Computed values

We ran HSEsol on Mo1 Ru4 Y3 [P4/mmm, No. 123] and found that its computed band gap is 0.00 eV.
When LiZn2AlO4 [I-42m] is calculated with RPA@r²SCAN, the formation energy is -2.36 eV per atom.
We ran B1WC on Cs3AuO (cesium auride oxide) [Pm-3m, No. 221] (remark: doubtful) and found that its computed band gap is 0.86 eV.
When SnGeO4 [Pmmm] (+4.5% uniaxial strain along [100]) is calculated with HSE06, the lowest optical phonon at the zone centre (negative if imaginary) is 98.03 cm⁻¹.